Calculated properties

| Compound | Space group | System | Theory | Remark | Result |
|---|---|---|---|---|---|
| AlN | - | Al interstitial, net spin 0 μB at charge +1 and 1 μB at charge 0 | HISS | this method missed its lab check | (0/+) donor level above the valence band 5.65 eV; (0/+) donor level below the conduction band 0.97 eV |
| InAl3As4 | P-43m | La-on-Al substitution, an ordered alloy | r²SCAN with HSE06 band edges + a polaron self-interaction correction | not converged with the cell's size; less sure for a partly filled d or f shell; may be too deep | (0/+) donor level above the valence band 0.12 eV; (0/+) donor level below the conduction band 2.03 eV |
| one additional Ir atom in an amorphous SiOₓ network with x = 1.5 | - | mean over cells' lowest sites | DFT-r2SCAN | not checked against measurements; the glass is a bond-switching model | (0/+) donor level above the valence band 0.95 eV; (-/0) acceptor level above the valence band 1.66 eV |
| rutile SnO2 | - | F-on-O substitution complexed with an In-on-Sn substitution, in its lowest form at each charge | DD-r²SCAN | not checked against measurements | (0/+) donor level above the valence band 0.87 eV; pressure coefficient of ε(+1/0) − E_V -7 meV/GPa; rate of change with pressure of E_C − E_T for the (+1/0) level 61 meV/GPa |
| c-BN | - | vanadium-on-B substitution, net spin 1 μB at charge +1 and 2 μB at charge 0 | DD-r²SCAN | - | (0/+) donor level above the valence band 2.14 eV; (0/+) donor level below the conduction band 4.54 eV |
| HfZrO4 | Pc | La-on-Hf substitution complexed with a Mg-on-Hf substitution, an ordered alloy, in its lowest form at each charge | DD-r²SCAN | the pair may not be bound; its two charges lie on unlike sites or axes; not checked against measurements | (3-/-) transition level above the valence band 2.04 eV; pressure coefficient of ε(-1/-3) − E_V 13 meV/GPa; rate of change with pressure of E_C − E_T for the (-1/-3) level 1 meV/GPa |
| rock-salt PbSe | Fm-3m | K on Pb's site | HSE06 + a hydrogenic model with r²SCAN's band mass | spin-orbit coupling matters here, and is left out; this method missed its lab check | (-/0) acceptor level above the valence band 0.00 eV; (-/0) acceptor level below the conduction band 0.72 eV |
| an extra Co atom in amorphous Si4O5N2 | - | mean over cells' lowest sites | DFT-r2SCAN | not checked against measurements; a learned potential made the glass; charge or spin leaves the guest in some cells | (0/+) donor level above the valence band 2.20 eV; (-/0) acceptor level above the valence band 3.30 eV |
| 4H-SiC | - | Al-on-Si substitution complexed with a C interstitial, in its lowest form at each charge | DFT-HSE06 | not checked against measurements | (-/0) acceptor level above the valence band 2.00 eV; pressure coefficient of ε(0/-1) − E_V 2 meV/GPa; rate of change with pressure of E_C − E_T for the (0/-1) level 0 meV/GPa |
| Fe on Zr's site in free-standing monolayer 1T-ZrSe2 | - | - | r²SCAN+rVV10 | a shallow level, mostly set by the cell's size; depends on the cell's size; such values missed their lab check | (-/0) acceptor level above the valence band 0.16 eV; (-/0) acceptor level below the conduction band 0.68 eV; ε(0/-1) vs. vacuum -5.83 eV |
| additional zinc atom in the amorphous La2O3 matrix | - | mean over cells' lowest sites | r²SCAN+rVV10 on r²SCAN geometries | not checked against measurements; a learned potential made the glass; charge or spin leaves the guest in some cells | (0/2+) transition level above the valence band 2.64 eV |
| MgO | Fm-3m | Pd on Mg's site, net spin 2 μB at charge 0 and 1 μB at charge -1 | DD-r²SCAN | - | (-/0) acceptor level above the valence band 5.46 eV; (-/0) acceptor level below the conduction band 3.17 eV |
| tetragonal SrTiO3 | I4/mcm | Os on Ti's site, net spin 2 μB at charge 0 and 1 μB at charge -1 | DD-r²SCAN | depends on the cell's size; may include a distortion of the host itself | (-/0) acceptor level above the valence band 3.11 eV; (-/0) acceptor level below the conduction band 0.64 eV |
| zircon-type ZrSiO4 | - | B interstitial | r²SCAN with HSE06 band edges | a lower state may be missing; the host's gap may be too narrow | (-/+) transition level above the valence band 5.03 eV; (-/+) transition level below the conduction band 1.42 eV |
| hafnon (HfSiO4) | - | Ta interstitial | DD-RSH-CAM | a lower state may be missing; spin-orbit coupling matters here, and is left out; less sure for a partly filled d or f shell; a charge may not be stable; this method missed its lab check | (0/+) donor level above the valence band 6.51 eV; (0/+) donor level below the conduction band 2.39 eV; (-/0) acceptor level above the valence band 6.51 eV; (-/0) acceptor level below the conduction band 2.38 eV |
| InGaZnO4 | P2/m | Mg-on-Zn substitution complexed with an In vacancy defect, with its cations ordered, on the In site with 6 O neighbours at a mean 2.19 Å, net spin 1 μB at charge 0 and 2 μB at charge -1, in a metastable form at charge 0 | HISS | the same atoms are lower as another defect; may be a broken-symmetry spin state; the pair isn't bound at some charges; this method missed its lab check | (-/0) acceptor level above the valence band 0.59 eV; (-/0) acceptor level below the conduction band 3.45 eV |
| 2H-MoSe2 | P63/mmc | Ba-on-Mo substitution | G₀W₀@r²SCAN + r²SCAN+rVV10 relaxation energies | not converged with the cell's size; not checked against measurements | (-/0) acceptor level above the valence band 0.34 eV |
| P on Cl's site in free-standing monolayer ZrNCl (β) | - | - | dielectric-dependent range-separated hybrid r²SCAN | such values missed their lab check | (+/2+) double donor level above the valence band 0.96 eV; (+/2+) double donor level below the conduction band 2.92 eV; ε(+2/+1) vs. vacuum -7.01 eV; (0/+) donor level above the valence band 2.12 eV; (0/+) donor level below the conduction band 1.76 eV; ε(+1/0) vs. vacuum -5.85 eV |
| monoclinic Ga2O3 | - | N-on-O substitution complexed with an O vacancy defect, on the O site with 4 Ga neighbours at a mean 2.01 Å and the O site with 4 Ga neighbours at a mean 2.01 Å, net spin 1 μB at charge +2 and 0 μB at charge +1, in a metastable form at charge +2 | DFT-HSE06 | - | (+/2+) double donor level above the valence band 1.03 eV; (+/2+) double donor level below the conduction band 3.18 eV |
| ZnO | - | N-on-O substitution complexed with a H interstitial, net spin 1 μB at charge +3 and 0 μB at charge +2 | DFT-HSE06 | one charge is never the lowest (negative U); the pair isn't bound at some charges | (2+/3+) triple donor level above the valence band 0.30 eV; (2+/3+) triple donor level below the conduction band 2.24 eV |
| Zr-site Fe in free-standing 1T-ZrS2 single layer | - | - | rev-vdW-DF2 | one charge is never the lowest in HSE06 (negative U); such values missed their lab check | (0/+) donor level above the valence band 0.27 eV; (0/+) donor level below the conduction band 0.87 eV; ε(+1/0) vs. vacuum -6.33 eV; (-/0) acceptor level above the valence band 0.70 eV; (-/0) acceptor level below the conduction band 0.44 eV; ε(0/-1) vs. vacuum -5.90 eV |
| MgZnSe2 | P-4m2 | W on Zn's site, an ordered alloy | DFT-HSE06 | spin-orbit coupling matters here, and is left out; less sure for a partly filled d or f shell; the host's gap may be too narrow | (+/2+) double donor level above the valence band 1.32 eV; (+/2+) double donor level below the conduction band 1.62 eV; (0/+) donor level above the valence band 2.07 eV; (0/+) donor level below the conduction band 0.87 eV; (-/0) acceptor level above the valence band 2.79 eV; (-/0) acceptor level below the conduction band 0.15 eV |
| bixbyite In2O3 | Ia-3 | Zn-on-In substitution complexed with an In vacancy defect, on the In site with 6 O neighbours at a mean 2.18 Å and the In site with 6 O neighbours at a mean 2.19 Å, net spin 4 μB at charge +2 and 3 μB at charge +1 | DD-r²SCAN | the same atoms are lower as another defect; the spin is unsure; the host itself traps this carrier about as well | (+/2+) double donor level above the valence band 1.00 eV; (+/2+) double donor level below the conduction band 2.52 eV |
| Al8SbAs7 | F-43m | F on Sb's site, an ordered alloy | DD-RSH-CAM | - | (0/2+) transition level above the valence band 0.66 eV; (0/2+) transition level below the conduction band 1.12 eV |